DFT results

Within BEEF-vdW (Quantum ESPRESSO), O/Cu(1 ML)/Ru(0001) is found to have an oxygen adsorption energy (θ = 1/4 ML) of -1.70 eV, an E_ads(O) from 1/4 to 1/2 ML of -0.629 eV and a Φ(1/4 ML) − Φ(clean) of 1.06 eV.

O adsorbed on monolayer Mg on Pt(111) under +9.5% strain was studied in r2SCAN (VASP), where its oxygen adsorption energy (θ = 1/4 ML) equals -3.92 eV, its E_ads(O) from 1/4 to 1/2 ML equals -3.71 eV, its differential O adsorption energy from 1/2 to 1 ML equals -2.33 eV and its wavenumber of the perpendicular mode of adsorbed O at 1/4 ML equals 444 cm⁻¹.

oxygen on a monolayer of Cu on Cu on Ni(111) at +1.7% strain was studied in the mean of r2SCAN and BEEF-vdW, where its oxygen adsorption energy (θ = 1/4 ML) equals -1.52 eV, its E_ads(O) from 1/4 to 1/2 ML equals -0.0918 eV, its differential O adsorption energy from 1/2 to 1 ML equals 1.30 eV, its Φ(1/4 ML) − Φ(clean) equals 1.08 eV, its wavenumber of the perpendicular mode of adsorbed O at 1/4 ML equals 479 cm⁻¹ and its energy to exchange the top two layers with adsorbed oxygen equals 0.00 eV/atom.

Within the mean of r2SCAN and BEEF-vdW, oxygen adsorbed on Ni(111) strained by +6% is found to have an oxygen adsorption energy (θ = 1/4 ML) of -2.62 eV, an E_ads(O) from 1/4 to 1/2 ML of -1.91 eV and an energy to exchange the top two layers with adsorbed oxygen of 0.00 eV/atom.

Within HSE06 (VASP), O adsorbed on monolayer Pd on Ir(111) under -2% strain is found to have an oxygen adsorption energy (θ = 1/4 ML) of -0.624 eV, an E_ads(O) from 1/4 to 1/2 ML of 0.0522 eV, a differential O adsorption energy from 1/2 to 1 ML of 1.68 eV and a Φ(1/4 ML) − Φ(clean) of 1.08 eV.

Within PET-MAD (a learned potential), oxygen adsorbed on Pt(111) strained by +10% is found to have an oxygen adsorption energy (θ = 1/4 ML) of -2.80 eV, an E_ads(O) from 1/4 to 1/2 ML of -2.32 eV, a differential O adsorption energy from 1/2 to 1 ML of -1.29 eV and a wavenumber of the perpendicular mode of adsorbed O at 1/4 ML of 332 cm⁻¹.

oxygen on a monolayer of Pt on Ir(111) at +8% strain was studied in PET-MAD (a learned potential), where its oxygen adsorption energy (θ = 1/4 ML) equals -2.45 eV, its E_ads(O) from 1/4 to 1/2 ML equals -1.85 eV, its differential O adsorption energy from 1/2 to 1 ML equals -0.71 eV and its wavenumber of the perpendicular mode of adsorbed O at 1/4 ML equals 366 cm⁻¹.

Within PET-MAD (a learned potential), oxygen on a monolayer of Pt on Re on Ta(110) is found to have an oxygen adsorption energy (θ = 1/4 ML) of -1.93 eV, an E_ads(O) from 1/4 to 1/2 ML of -1.13 eV, a differential O adsorption energy from 1/2 to 1 ML of -0.215 eV and a wavenumber of the perpendicular mode of adsorbed O at 1/4 ML of 399 cm⁻¹.

Within r2SCAN (our DFT code), O on the Mo(110)-supported Ta monolayer with an interlayer of W (slab strained by +2%) is found to have an oxygen adsorption energy (θ = 1/4 ML) of -5.18 eV and a Φ(1/4 ML) − Φ(clean) of -0.28 eV.

oxygen adsorbed on W(110) strained by -3% was studied in PET-MAD (a learned potential), where its oxygen adsorption energy (θ = 1/4 ML) equals -4.71 eV, its E_ads(O) from 1/4 to 1/2 ML equals -4.89 eV, its differential O adsorption energy from 1/2 to 1 ML equals -4.27 eV and its wavenumber of the perpendicular mode of adsorbed O at 1/4 ML equals 528 cm⁻¹.

oxygen adsorbed on Be(0001) strained by -2.6% was studied in the mean of r2SCAN and BEEF-vdW (remark: the structure didn't stay intact), where its oxygen adsorption energy (θ = 1/4 ML) equals -3.74 eV, its E_ads(O) from 1/4 to 1/2 ML equals -3.21 eV, its differential O adsorption energy from 1/2 to 1 ML equals -0.32 eV, its Φ(1/4 ML) − Φ(clean) equals 0.35 eV and its energy to exchange the top two layers with adsorbed oxygen equals 0.00 eV/atom.

oxygen adsorbed on Pd(111) strained by +4% was studied in PET-MAD (a learned potential), where its oxygen adsorption energy (θ = 1/4 ML) equals -2.43 eV, its E_ads(O) from 1/4 to 1/2 ML equals -1.88 eV, its differential O adsorption energy from 1/2 to 1 ML equals -0.644 eV and its wavenumber of the perpendicular mode of adsorbed O at 1/4 ML equals 412 cm⁻¹.

Within the mean of r2SCAN and BEEF-vdW, oxygen on a monolayer of Mo on Tc on Mo(110) at -3% strain is found to have an oxygen adsorption energy (θ = 1/4 ML) of -4.40 eV, an E_ads(O) from 1/4 to 1/2 ML of -3.75 eV, a Φ(1/4 ML) − Φ(clean) of -0.12 eV, a wavenumber of the perpendicular mode of adsorbed O at 1/4 ML of 506 cm⁻¹ and an energy to exchange the top two layers with adsorbed oxygen of 0.051 eV/atom.

Within the mean of r2SCAN and BEEF-vdW, an oxygen adlayer on a Pt(111) slab at +0.5% strain with the second metal layer replaced by Os is found to have an oxygen adsorption energy (θ = 1/4 ML) of -0.879 eV, an E_ads(O) from 1/4 to 1/2 ML of -0.337 eV, a differential O adsorption energy from 1/2 to 1 ML of 0.526 eV, a wavenumber of the perpendicular mode of adsorbed O at 1/4 ML of 435 cm⁻¹ and an energy to exchange the top two layers with adsorbed oxygen of -0.35 eV/atom.

oxygen adsorbed on Rh(111) strained by +5% was studied in PET-MAD (a learned potential), where its oxygen adsorption energy (θ = 1/4 ML) equals -3.33 eV, its E_ads(O) from 1/4 to 1/2 ML equals -2.72 eV, its differential O adsorption energy from 1/2 to 1 ML equals -1.99 eV and its wavenumber of the perpendicular mode of adsorbed O at 1/4 ML equals 450 cm⁻¹.

Within PET-MAD (a learned potential), oxygen adsorbed on Al(111) strained by +5% is found to have an oxygen adsorption energy (θ = 1/4 ML) of -5.41 eV, an E_ads(O) from 1/4 to 1/2 ML of -5.84 eV, a differential O adsorption energy from 1/2 to 1 ML of -6.37 eV and a wavenumber of the perpendicular mode of adsorbed O at 1/4 ML of 356 cm⁻¹.

Within PET-MAD (a learned potential), O on the Os(0001)-supported V monolayer with an interlayer of Ru (slab strained by -4%) is found to have an oxygen adsorption energy (θ = 1/4 ML) of -6.28 eV, an E_ads(O) from 1/4 to 1/2 ML of -5.90 eV, a differential O adsorption energy from 1/2 to 1 ML of -4.95 eV and a wavenumber of the perpendicular mode of adsorbed O at 1/4 ML of 545 cm⁻¹.

Within PET-MAD (a learned potential), oxygen adsorbed on Au(111) strained by +2% is found to have an oxygen adsorption energy (θ = 1/4 ML) of -0.978 eV, an E_ads(O) from 1/4 to 1/2 ML of -0.414 eV, a differential O adsorption energy from 1/2 to 1 ML of 1.24 eV and a wavenumber of the perpendicular mode of adsorbed O at 1/4 ML of 333 cm⁻¹.

O adsorbed on monolayer Al on V(110) under -2.5% strain was studied in PET-MAD (a learned potential), where its oxygen adsorption energy (θ = 1/4 ML) equals -4.82 eV, its E_ads(O) from 1/4 to 1/2 ML equals -4.81 eV, its differential O adsorption energy from 1/2 to 1 ML equals -5.31 eV and its wavenumber of the perpendicular mode of adsorbed O at 1/4 ML equals 425 cm⁻¹.

O on the Pt(111)-supported Re monolayer with an interlayer of Os (slab strained by +2%) was studied in PET-MAD (a learned potential), where its oxygen adsorption energy (θ = 1/4 ML) equals -4.85 eV, its E_ads(O) from 1/4 to 1/2 ML equals -4.67 eV, its differential O adsorption energy from 1/2 to 1 ML equals -4.02 eV and its wavenumber of the perpendicular mode of adsorbed O at 1/4 ML equals 507 cm⁻¹.

Within HSE06 (VASP), O/Ti(1 ML)/Re(0001) is found to have an oxygen adsorption energy (θ = 1/4 ML) of -7.00 eV.

Within PET-MAD (a learned potential), oxygen adsorbed on Re(0001) strained by +7% is found to have an oxygen adsorption energy (θ = 1/4 ML) of -5.26 eV, an E_ads(O) from 1/4 to 1/2 ML of -4.94 eV, a differential O adsorption energy from 1/2 to 1 ML of -4.10 eV and a wavenumber of the perpendicular mode of adsorbed O at 1/4 ML of 500 cm⁻¹.

O adsorbed on monolayer Al on Nb(110) under -0.5% strain was studied in PET-MAD (a learned potential), where its oxygen adsorption energy (θ = 1/4 ML) equals -5.58 eV, its E_ads(O) from 1/4 to 1/2 ML equals -5.55 eV, its differential O adsorption energy from 1/2 to 1 ML equals -6.03 eV and its wavenumber of the perpendicular mode of adsorbed O at 1/4 ML equals 338 cm⁻¹.

Within PET-MAD (a learned potential), an O adlayer on a monolayer Ti film atop Rh on the Sc(0001) substrate is found to have an oxygen adsorption energy (θ = 1/4 ML) of -6.80 eV, an E_ads(O) from 1/4 to 1/2 ML of -6.68 eV, a differential O adsorption energy from 1/2 to 1 ML of -6.08 eV and a wavenumber of the perpendicular mode of adsorbed O at 1/4 ML of 433 cm⁻¹.